Formula	System	Method	Remark	Result
a rearranged form of amorphous Ta2O5 with OH, after adsorbing 1.6 HCl per nm²	1.27 nm² cell	r²SCAN+rVV10	one patch of a glass that a learned potential made; the starting surface has a lower form	valence band edge of the top half of the slab, referenced to the vacuum level -7.55 eV; lowest unoccupied state in the upper half of the slab, referenced to the vacuum level -3.84 eV
HBr/a-HfO2 (coverage 5.0 nm⁻², clean starting surface)	surface area of 1.20 nm² per cell	r²SCAN+rVV10	a rebuilt layer, which a real surface needn't reach; one patch of a glass that a learned potential made	valence band edge of the top half of the slab, referenced to the vacuum level -7.20 eV; lowest unoccupied state in the upper half of the slab, referenced to the vacuum level -3.23 eV
hydroxylated α-Al2O3(1-102), with 4.1 terminal OH and 4.1 bridging OH per nm², after replacing 5.8 OH per nm² by Br	surface area of 1.22 nm² per cell	HSE06//r²SCAN+rVV10	a rebuilt layer, which a real surface needn't reach; the starting surface has a lower form	valence band edge of the top half of the slab, referenced to the vacuum level -7.84 eV; lowest unoccupied state in the upper half of the slab, referenced to the vacuum level -2.59 eV
Ge(100)-(2×1), with one H on each dimer atom	1.28 nm² cell	r²SCAN+rVV10	-	valence band edge of the top half of the slab, referenced to the vacuum level -4.92 eV; lowest unoccupied state in the upper half of the slab, referenced to the vacuum level -3.54 eV
HCl/4H-SiC(11-20) at 7.5 HCl nm⁻², from the clean surface	surface area of 1.07 nm² per cell	r²SCAN+rVV10	this method missed its lab check on level shifts	valence band edge of the top half of the slab, referenced to the vacuum level -6.80 eV; lowest unoccupied state in the upper half of the slab, referenced to the vacuum level -3.43 eV
restructured fluorinated hexagonal-La2O3(0001) slab with F, after HF adsorption at 0.8 per nm²	surface area of 1.20 nm² per cell	HSE06//r²SCAN+rVV10	a rebuilt layer, which a real surface needn't reach	valence band edge of the top half of the slab, referenced to the vacuum level -6.74 eV; lowest unoccupied state in the upper half of the slab, referenced to the vacuum level -0.85 eV
hydroxylated monoclinic ZrO2(001), with 7.5 bridging OH per nm², after replacing 0.9 OH per nm² by Cl	1.07 nm² cell	r²SCAN+rVV10	-	valence band edge of the top half of the slab, referenced to the vacuum level -7.14 eV; lowest unoccupied state in the upper half of the slab, referenced to the vacuum level -3.03 eV
diamond(100)-(2×1), with one H on each dimer atom, after replacing 7.9 H per nm² by Cl	1.01 nm² cell	r²SCAN+rVV10	this method missed its lab check on level shifts	valence band edge of the top half of the slab, referenced to the vacuum level -6.58 eV; lowest unoccupied state in the upper half of the slab, referenced to the vacuum level -1.58 eV
β-Si3N4(0001) carrying OH at 6.0 per nm² and NH at 6.0 per nm², with 2.0 OH per nm² converted to Br	surface area of 1.50 nm² per cell	r²SCAN+rVV10	the starting surface has a lower form	valence band edge of the top half of the slab, referenced to the vacuum level -6.59 eV; lowest unoccupied state in the upper half of the slab, referenced to the vacuum level -1.37 eV
GaN(10-10) surface carrying 18.3 adsorbed hydrogen atoms per nm², with no adsorbates beforehand	surface area of 0.99 nm² per cell	r²SCAN+rVV10	a rebuilt layer, which a real surface needn't reach	valence band edge of the top half of the slab, referenced to the vacuum level -6.74 eV; lowest unoccupied state in the upper half of the slab, referenced to the vacuum level -2.92 eV
initially bare Si(111), with adatoms and rest atoms (2×2), after adsorbing 2.0 HF per nm²	1.53 nm² cell	r²SCAN+rVV10	a rebuilt layer, which a real surface needn't reach; this method missed its lab check on level shifts	valence band edge of the top half of the slab, referenced to the vacuum level -5.44 eV; lowest unoccupied state in the upper half of the slab, referenced to the vacuum level -4.23 eV
AlN(0001) with 6.0 × 10¹⁴ HF/cm² adsorbed on an initial termination of 75% Al–OH and 25% Al–H2O	surface area of 1.00 nm² per cell	HSE06//r²SCAN+rVV10	a rebuilt layer, which a real surface needn't reach; the polar slab has an unscreened field; the starting surface has a lower form	valence band edge of the top half of the slab, referenced to the vacuum level -8.85 eV
initially bare α-MoO3(010), after replacing 5.4 O per nm² by S	surface area of 1.29 nm² per cell	r²SCAN+rVV10	the slab may be too thin	valence band edge of the top half of the slab, referenced to the vacuum level -7.46 eV; lowest unoccupied state in the upper half of the slab, referenced to the vacuum level -5.48 eV
originally bare rutile-type SnO2(110) slab with 2.3 O nm⁻² removed and 2 Br added in place of each	surface area of 1.29 nm² per cell	r²SCAN+rVV10	sensitive to the slab's thickness	valence band edge of the top half of the slab, referenced to the vacuum level -7.33 eV; lowest unoccupied state in the upper half of the slab, referenced to the vacuum level -5.75 eV
clean GeO2(110) (rutile)	surface area of 1.07 nm² per cell	r²SCAN+rVV10	sensitive to the slab's thickness	valence band edge of the top half of the slab, referenced to the vacuum level -8.28 eV; lowest unoccupied state in the upper half of the slab, referenced to the vacuum level -5.98 eV
initially bare anatase TiO2(001), after adsorbing 10.9 HF per nm²	1.28 nm² cell	r²SCAN+rVV10	a rebuilt layer, which a real surface needn't reach; the starting surface has a lower form	valence band edge of the top half of the slab, referenced to the vacuum level -8.55 eV; lowest unoccupied state in the upper half of the slab, referenced to the vacuum level -5.97 eV